First-principles data

With r2SCAN+D3(BJ)-ATM, we obtain for the (100) surface of V7Mo2 (space group C2/m) (13.5 Å film) (remark: doubtful: it includes the strain energy of another functional's geometry) a surface energy of 3.34 J/m².
Calculations on the neutral point defect V(Sr) (site 1 of 3) in BaSr3Zr4O12 (space group Pm) (40-atom simulation cell) with HSE06 yield a theoretical widest gap near the Fermi level of 4.537 eV, a theoretical gap between filled and empty levels of 0.000 eV, a net spin moment of the cell of 2 μB and a largest spin moment on one atom of 0.247 μB.